First-principles data

AuSiP in No. 160, carriers: holes
functional: hybrid DFT (HSE06)
hole effective mass along the lightest direction (HSE06, no SOC): 0.12 m0
mh* (HSE06, no SOC, heaviest direction): 1.59 m0
assured valence-band density of states effective mass at the HSE06 level without spin–orbit interaction: 2.96 m0
hole Fermi surface complexity factor (HSE06, no SOC): 35.3
assured hole complexity factor calculated with the HSE06 hybrid functional neglecting spin–orbit coupling: 34.9
smallest same-k energy spacing of the two uppermost valence bands near the band edge in HSE06 without spin-orbit interaction: 0.00 eV

Rb3NaTe2 in No. 31, carriers: holes
functional: hybrid DFT (HSE06)
hole effective mass along the lightest direction (HSE06, no SOC): 3.50 m0
mh* (HSE06, no SOC, heaviest direction): 11.55 m0
assured valence-band density of states effective mass at the HSE06 level without spin–orbit interaction: 6.27 m0
hole Fermi surface complexity factor (HSE06, no SOC): 1.5
assured hole complexity factor calculated with the HSE06 hybrid functional neglecting spin–orbit coupling: 1.5
smallest same-k energy spacing of the two uppermost valence bands near the band edge in HSE06 without spin-orbit interaction: 0.00 eV